Formula & Space group & Case & Theory & Remark & Lowest resonant phonon-scattering frequency (sharp or broad, from the scattering phase shifts) [THz] \\
\hline
4H-SiC & P63mc & Hf on C's site, 4H polytype, hexagonal (h) C site, neutral, Hf relaxed off the site, like an interstitial beside a vacancy & HSE06 (partly with r2SCAN force constants) + T-matrix & not checked against measurements; from a small supercell, whose images affect the defect strongly & 3.2 \\